Calculated properties

With r2SCAN, we obtain for Hf₂ZrTiO₈ (#111) ((001) plane strained biaxially by -0.5%) an energy relative to the unstrained cell of 0.991 meV/atom and a mean in-plane stress, positive in tension of -2.389 GPa.
With SCAN, we obtain for TaPt2Ni (I4/mmm) a density of states within about 0.2 eV of the Fermi level of 0.410 states/eV per atom and a mean Fermi velocity of 5.047 10⁵ m/s.